{"formula": "amorphous oxide of In and Ga in the atomic ratio 1:5", "case": "O atom (bonded to 1 In and 2 Ga; 3.13 Å from the defect) at an O vacancy holding two H (charge 0; as two H on metals; the missing O was bonded to 1 In and 2 Ga; nearest metals Ga at 1.6 Å, Ga at 2.1 Å, In at 2.4 Å, Ga at 3.2 Å and Ga at 3.6 Å)", "xc": "r2SCAN meta-GGA", "remark": "not checked against measurements; a learned potential made the glass; with the core hole its sign may differ", "O 1s XPS binding energy shift (initial-state approximation) referenced to the mean of all O sites in the defect-free film [eV]": -0.01, "initial-state contribution to the O 1s binding energy shift, referenced to the same atom with no defect present [eV]": -0.09}